DFT results

Hf3Nb2C5 (R-3m); optB88-vdW (remark: doubtful: it includes the strain energy of another functional's geometry); energy of formation -1.00 eV/atom
P2SeS2 (Cm); r²SCAN+D4; energy of formation -0.04 eV/atom
ZrTiInN (P-6m2); DFT-r2SCAN (remark: doubtful: it includes the strain energy of another functional's geometry); energy of formation -1.19 eV/atom
ordered In0.75Ga0.25Se0.5S0.5 (P3m1); DFT (LDA) (remark: doubtful: it includes the strain energy of another functional's geometry); energy of formation -0.54 eV/atom
ordered Al0.625In0.125Ga0.25Te0.375Se0.625 (Pm); PBE+D3(BJ); energy of formation -0.47 eV/atom
W2MoS6 (Cm); DFT (LDA) (remark: doubtful: it includes the strain energy of another functional's geometry); energy of formation -1.06 eV/atom
In2AlN3 (Cmc2_1); r²SCAN+rVV10; energy of formation -0.61 eV/atom
YLuAsBi (R3m); DFT-PBEsol (remark: doubtful: it includes the strain energy of another functional's geometry); energy of formation -1.14 eV/atom
PbSnSSe (R3m); r²SCAN+rVV10; energy of formation -0.58 eV/atom
In2GaSe3, sheet; DFT-PBE (remark: doubtful: it includes the strain energy of another functional's geometry); energy of formation -0.53 eV/atom
AlInGaB3N3P3 (P3); MS2 (remark: doubtful: it includes the strain energy of another functional's geometry); energy of formation -0.50 eV/atom
ordered MgIn2Sb0.25As0.75 (Cm); DFT-PBEsol; energy of formation -0.12 eV/atom
SbSeI (Pnma); DFT (LDA) (remark: doubtful: it includes the strain energy of another functional's geometry); energy of formation -0.60 eV/atom; vs experimental value: formation enthalpy -22.3 kcal/mol (vapour pressure measurement)
IrNi2Cu (Pmmm); DFT-PBE; energy of formation 0.05 eV/atom
CsPbI2Cl (P4/mmm); PET-OMAD-S (machine-learned potential); energy of formation -1.26 eV/atom
KInTe2 (I4/mcm); DFT (LDA) (remark: doubtful: it includes the strain energy of another functional's geometry); energy of formation -0.66 eV/atom
CuFeCl4 (C2/m); PET-OMat-S (machine-learned potential) (remark: doubtful: it includes the strain energy of another functional's geometry); energy of formation -0.81 eV/atom
Li2CdGeS4 (Pmn21); DFT-PBEsol; energy of formation -0.88 eV/atom
Al2CTe (R3m); DFT-PBE; energy of formation 0.03 eV/atom
PdTe2 (Pa-3); DFT-PBE; energy of formation -0.30 eV/atom; vs experimental value: PdTe2 (P-3m1): formation enthalpy -75.75 kJ/mol (298.15 K, solution calorimetry)
Lu3YO6 (Pm); DFT-PBEsol (remark: doubtful); energy of formation -3.56 eV/atom
HfTaZr2Ti4Si8 (Cm); DFT-PBEsol; energy of formation -0.85 eV/atom
ordered In0.6Ga0.4As0.2Sb0.8 (R3m); DFT-PBEsol; energy of formation -0.07 eV/atom
V2WC3 (P-62c); AM05 (remark: doubtful: it includes the strain energy of another functional's geometry); energy of formation -0.17 eV/atom